Computed values

Al3Ni4V [P4/mmm] by DFT (r2SCAN) (remark: With all its spins parallel, the crystal lies 3.5 meV per spin above this order in r2SCAN, which is far less than in the model. So its spins don't follow the model, and none of these values can be relied on) → mean spins with what they induce (V) 0.71 μB
Ca2MnN3 [C2/c] by DFT (r2SCAN) → mean spins with what they induce (Mn) 1.71 μB